Simulation summary

formula  system  theory  remark  result
Al(CH3CH(CH2)CH3)2Cl adsorbed on Al-terminated γ-TiAl(110)  -  r2SCAN+rVV10//rev-vdW-DF2  the same calculation in rev-vdW-DF2 missed its lab check; some starts fell apart, so it may be short-lived; the slab's lower magnetic state isn't used  chemisorption or physisorption energy (negative if bound) -1.67 eV; formation energy referenced to solid Al and gas-phase CH4, HCl and H2 2.95 eV
N2(ads) on CN-precovered Mo(110) with a CN areal density of 5.3 × 10^14 cm⁻²  lateral cell area: 1.12 nm²  r2SCAN+rVV10//rev-vdW-DF2  the same calculation in rev-vdW-DF2 missed its lab check on clean surfaces  chemisorption or physisorption energy (negative if bound) -0.90 eV; adsorption energy relative to that on the clean surface (positive = destabilized) 0.89 eV
MeOH adsorbed on hydroxylated rutile SnO2(110), with 4.7 terminal OH and 4.7 bridging OH per nm²  non-dissociative adsorption, θ = 0.78 nm⁻²  rev-vdW-DF2//r2SCAN+rVV10  not checked against measurements; depends on the slab's thickness  E_slab+ads − E_slab − E_ads,free -0.65 eV
SiMe3Cl adsorbed on hydroxylated anatase TiO2(001), with 4.7 terminal OH per nm²  non-dissociative adsorption, θ = 0.78 nm⁻²  RPBE-D3//r2SCAN+rVV10  not checked against measurements; the real surface's reconstruction is left out  E_slab+ads − E_slab − E_ads,free -0.70 eV
AlH3(NEtMe2) adsorbed on hydroxylated α-Al2O3(0001), with 15.3 bridging OH per nm²  non-dissociative adsorption, θ = 0.73 nm⁻²  ωB97M-V//r2SCAN+rVV10  not checked against measurements  E_slab+ads − E_slab − E_ads,free -1.19 eV
Ru(Me-amd)2(CO)2 adsorbed on Ru(0001) precovered with 12.6 Si per nm²  1.59 nm² cell, Me-amd: N,N'-dimethylacetamidinate  RPBE//rev-vdW-DF2  the same calculation in rev-vdW-DF2 missed its lab check on clean surfaces; the surface itself rearranges; an adsorbed state may be short-lived; the layer has a lower arrangement that the search missed; the search may have missed a lower arrangement of the layer  chemisorption or physisorption energy (negative if bound) 0.45 eV
SiH3F on Si-terminated C54-TiSi2(111)  -  optB88-vdW//rev-vdW-DF2  the same calculation in rev-vdW-DF2 missed its lab check; some starts fell apart, so it may be short-lived  chemisorption or physisorption energy (negative if bound) -0.38 eV; reaction energy to form it from the gases HF, SiH4 and H2 -1.55 eV
Al(N(CH3)2)2Cl on Al/Rh-terminated RhAl(110)  -  r2SCAN+rVV10//rev-vdW-DF2  the same calculation in rev-vdW-DF2 missed its lab check  chemisorption or physisorption energy (negative if bound) -2.94 eV; energy of formation from Al(s), CH4(g), NH3(g), HCl(g) and H2(g) -0.30 eV